Calculated properties

r²SCAN predicts that InAlAs2 (space group R3m) has a formation energy from the elements of -0.5 eV per atom.
r²SCAN predicts that VMoC (space group P31m) has a crystallographic density D_x of 7.58 g/cc, a signed distance to the hull of all other phases (positive above) of 50 meV per atom, a cohesive energy (E_coh) of 6.35 eV per atom and a density of states at the Fermi level of 0.59 per eV per atom.